DFT results

## wurtzite InP, under biaxial strain of +1% in the (0001) plane
WC results
total energy per atom referenced to zero strain: 2.179 meV per atom
mean in-plane normal stress in the tension-positive convention: 1.340 GPa

## Cd3S2Se (space group P-3m1), +1% biaxial strain in the (10-10) plane
PET-OMat-S (machine-learned potential) results
total energy per atom referenced to zero strain: 1.527 meV per atom
mean in-plane normal stress in the tension-positive convention: 1.109 GPa